Task: estimate the PBEsol on HSE06 geometries result for a pair made of In on the Zn site and Cu on the Zn site (InZn–CuZn) in wurtzite OZn (charge +1, spin 1/2, about C1 symmetry, nucleus: Cu with 4 O at 1.91 to 2.14 Å, part of the defect and with the most spin) (remark: transition-metal guests' couplings missed their lab check; much of the isotropic part may be the PAW potential's error; the orbital term is left out, and may be large).
Answer: isotropic ⁶³Cu hyperfine coupling a -141 MHz